We ran PET-OMAD-S (machine-learned potential) on Sn2Cd3Pt3 (space group #6) and found that its bulk modulus is 92 GPa.
We ran r2SCAN on AlB2-type TaB2 (space group P6/mmm) and found that its lowest optical phonon at the zone centre (negative if imaginary) is 407.2 cm⁻¹.
We ran PBE+D3 on Pb3MgSe2Te2 (space group #156) and found that its calculated band gap is 0.8 eV.
When TaLaSr2O6 (space group #148) is calculated with SevenNet-l3i5 (machine-learned potential), the lowest optical phonon at the zone centre (negative if imaginary) is 67.60 cm⁻¹.